{"formula": "Rh2InAl", "sg": "Fm-3m", "case": "(110) surface", "xc": "RPBE", "remark": "on (110), C nearest to Rh, O to Al", "RPBE activation energy for CO2 dissociation from the gas phase [eV]": 0.61}
{"formula": "NbNi2Cu2 intermetallic", "sg": "Cmcm", "case": "(010) face", "xc": "RPBE", "remark": "on (010), next to Cu", "RPBE activation energy for CO2 dissociation from the gas phase [eV]": 1.62, "transition-state energy ETS for dissociative adsorption of CO2 with the RPBE functional [eV]": 1.62}
{"formula": "TiPt5Si", "sg": "I4/mmm", "case": "(001) surface", "xc": "RPBE", "remark": "on the first side of (001), nearest to Pt and Si", "RPBE activation energy for CO2 dissociation from the gas phase [eV]": 0.63, "transition-state energy ETS for dissociative adsorption of CO2 with the RPBE functional [eV]": 0.63}
{"formula": "Mn4Pd9In3 intermetallic", "sg": "I4/mmm", "case": "(102) face", "xc": "RPBE", "remark": "on (102), C next to Pd, O to Mn", "RPBE activation energy for CO2 dissociation from the gas phase [eV]": 1.17, "transition-state energy ETS for dissociative adsorption of CO2 with the RPBE functional [eV]": 1.17}
{"formula": "VCo2B4", "sg": "Immm", "case": "(010) surface", "xc": "RPBE", "remark": "on (010), C next to Co, O to B and Co", "RPBE activation energy for CO2 dissociation from the gas phase [eV]": 1.42, "transition-state energy ETS for dissociative adsorption of CO2 with the RPBE functional [eV]": 1.42, "RPBE energy of CO2 fragments coadsorbed on neighboring sites [eV]": -0.33}
{"formula": "Ba2Pd3PtTl2In2", "sg": "P-4m2", "case": "(112) face", "xc": "RPBE", "remark": "on (112), C next to Pt, O to Ba and In", "RPBE activation energy for CO2 dissociation from the gas phase [eV]": 0.58, "activation barrier Ea for CO2(ads) dissociation calculated with the RPBE functional [eV]": 1.14, "transition-state energy ETS for dissociative adsorption of CO2 with the RPBE functional [eV]": 0.58}
{"formula": "Pd7SnSi2 (palladium tin silicide)", "sg": "I4/mmm", "case": "(001) face", "xc": "RPBE", "remark": "on the PdSn side of (001), nearest to Pd and Sn", "RPBE activation energy for CO2 dissociation from the gas phase [eV]": 1.95, "RPBE energy of CO2 fragments coadsorbed on neighboring sites [eV]": 1.36, "transition-state energy ETS for dissociative adsorption of CO2 with the RPBE functional [eV]": 1.95}
{"formula": "Ba2Pd3Ag8Cd6", "sg": "R-3m", "case": "(10-11) surface", "xc": "RPBE", "remark": "on (10−11), C next to Pd, O to Ba and Cd", "RPBE activation energy for CO2 dissociation from the gas phase [eV]": 0.81, "activation barrier Ea for CO2(ads) dissociation calculated with the RPBE functional [eV]": 1.16, "transition-state energy ETS for dissociative adsorption of CO2 with the RPBE functional [eV]": 0.81}
{"formula": "LaPd6Sn", "sg": "Fm-3m", "case": "(111) surface", "xc": "RPBE", "remark": "on the LaPd3 side of (111), nearest to La and Pd", "RPBE activation energy for CO2 dissociation from the gas phase [eV]": 0.58, "activation barrier Ea for CO2(ads) dissociation calculated with the RPBE functional [eV]": 1.48, "transition-state energy ETS for dissociative adsorption of CO2 with the RPBE functional [eV]": 0.58, "RPBE energy of CO2 fragments coadsorbed on neighboring sites [eV]": 0.33}